First-principles data

Formula  Symmetry  System  Method  Remark  Result
Al  -  (10-11) film, about 11 Å thick, with Cu for the outermost Al  WC  -  work function 4.19 eV
hexagonal Sc6CuTe2  P-62m  -  HSE06 hybrid DFT  -  density of states within about 0.4 eV of the Fermi level 0.715 states/eV per atom
Al6P2AsSb3  P3m1  Se substituting for Sb (site 1 of 3), 1 in 12  r2SCAN meta-GGA  -  calculated widest gap near the Fermi level 0.586 eV; calculated gap between filled and empty levels 0.000 eV
rock-salt HfC  Fm-3m  F atom occupying a C lattice site, 6.25% F-doped  GAM  -  density of states within about 0.4 eV of the Fermi level 0.203 states/eV per atom
monoclinic TlZnCl3(001)  C2/m  film thickness 14.6 Å  HSE06 hybrid DFT  doubtful: the cell may not be fully relaxed  ionization potential 7.83 eV
rhombohedral Ag3VS3Se  R3m  -  HSE06 hybrid DFT  -  onset of strong absorption (10 per μm) 2.350 eV; reflectance at 589 nm 24.35 %; refractive index at 589 nm 2.946; extinction coefficient at 589 nm 0.081; refractive index at 193 nm 1.795; extinction coefficient at 193 nm 0.803
monoclinic Ti5VC2N4  Cm  W atom occupying a Ti lattice site (site 4 of 5), 1-in-15 replacement  HSE06 hybrid DFT  doubtful: it includes the strain energy of another functional's geometry  substitution energy 3.96 eV
hexagonal CaNbB4(11-20)  P6/mmm  film thickness 7.7 Å  HSE12s  -  work function 3.52 eV
Sc2Ir6B  Fm-3m  -  r2SCAN+SOC  -  density of states within about 0.2 eV of the Fermi level 0.467 states/eV per atom
cubic La4Po3Te  Pm-3m  -  r2SCAN meta-GGA  -  energy of formation -1.57 eV per atom
Y3RhGa3Sn2  P-62m  (10-10) surface, 6.2 Å film  DFT (PBEsol)  -  work function 3.64 eV
trigonal HfV8Mo3  P3m1  Ta atom occupying a vanadium lattice site (site 4 of 4), 1-in-24 replacement  HSE06 hybrid DFT  -  substitution energy 0.65 eV